Calculated properties

Formula, Space group, System, Functional, Remark, Result
stannite Cu2CdSnS4, I-42m, "Mo_Sn defect, 1/5 substitution", r2SCAN meta-GGA, -, substitution energy 0.24 eV
ordered MoS0.5Te1.5, P-6m2, "neutral V_Mo defect (site 2 of 3), 36-atom host supercell, chemical potentials taken from the elemental phases", DFT-LDA, doubtful: it includes the strain energy of another functional's geometry, formation energy 3.18 eV
In2Al2N3P, Pm, "neutral V_P defect, 32-atom host supercell, chemical potentials taken from the elemental phases", HSE06 hybrid DFT, doubtful: it includes the strain energy of another functional's geometry, formation energy -0.65 eV
BaRh6Ge4, P-6m2, "neutral Ba_Rh defect (5-fold site), 33-atom simulation cell", r2SCAN meta-GGA, -, mean outward shift of the defect site's first shell of neighbours 0.346 Å; largest shift of a host atom 0.506 Å
Heusler TmPd2Sn (110) surface, -, film thickness 4.7 Å, DFT (PBEsol), -, work function 3.07 eV
CaMgPt2Al, -, "(100) film, about 10 Å thick, with Ga for the outermost Al", r2SCAN meta-GGA, doubtful, density of states within about 0.2 eV of the Fermi level 0.379 states/eV per atom
Mg2Zn3Se5, I-4m2, -, DFT (PBEsol), -, elastic Debye temperature 254.0 K
Rh3Ga (100) surface, Pmmn, film thickness 6.6 Å, HSE06 hybrid DFT, -, work function 4.68 eV